First-principles data

We ran r2SCAN+rVV10 on rhombohedral WHg7As7P6(10-14) surface in R3 (remark: perhaps lowered by a distortion) and found that its E_surf is 0.32 J/m2. When monoclinic Ni4GeAs(100) surface in P2_1/m (non-spin-polarized) is calculated with r²SCAN, the E_surf is 0.95 J/m2. We ran r²SCAN on monoclinic YAgZrF8(001) surface in C2/c and found that its E_surf is 0.48 J/m2. When monoclinic Sc2Zr3CoNi4Sn5(31-1) surface in C2 is calculated with r²SCAN, the E_surf is 1.65 J/m2.